Computed values

[RPBE + dilute-defect thermodynamics] Ni5Al3 (space group Cmmm), 0.2 at.% Al excess, a < b (remark: the same calculation in r2SCAN missed its lab check on diffusion in compounds; a lower path may exist; a lower form of the defect may exist): effective activation energy for diffusion along a via the Ni antisite-vacancy pair at 300 °C (formation + migration) = 4.30 eV